Within LDA (VWN), Ti2AlC MAX phase (P63/mmc) is found to have a DOS within ~0.2 eV of E$_F$ of 0.354 states/eV per atom.

Within PBEsol, lanthanum nickel aluminum oxide (La$_2$NiAlO$_6$) (#123) (remark: doubtful) is found to have a DOS within ~0.2 eV of E$_F$ of 0.099 states/eV per atom, a spin polarisation near the Fermi level of 0.42 % and a maximum atom-resolved spin moment of 0.154 μ_B.

Within PW91, Ti$_2$HfCN$_2$ (#139) is found to have a DOS within ~0.2 eV of E$_F$ of 0.371 states/eV per atom.

Within LDA, Ag3In (Pm-3m) (on the lattice of Cd3In) is found to have a DOS within ~0.2 eV of E$_F$ of 0.342 states/eV per atom.